With r²SCAN, we obtain for tetragonal Ti<sub>3</sub>TcH<sub>4</sub> (titanium technetium hydride) [P4/mmm] a resistivity at 300 K of a square wire 8 nm wide in r2SCAN of 41.7 μΩ cm.
With r²SCAN, we obtain for trigonal intermetallic PdPtSn<sub>2</sub> [P-3m1] a resistivity at 300 K of a square wire 8 nm wide in r2SCAN of 16.2 μΩ cm.
Calculations on hexagonal As<sub>2</sub>GeLu<sub>3</sub>Ru<sub>3</sub> [P-62m] with r²SCAN yield a resistivity at 300 K of a square wire 8 nm wide in r2SCAN of 6.5 μΩ cm.
Calculations on trigonal KThPt<sub>2</sub>Sb<sub>2</sub> (potassium thorium platinum antimonide) [P-3m1] with r²SCAN yield a resistivity at 300 K of a square wire 8 nm wide in r2SCAN of 45.5 μΩ cm.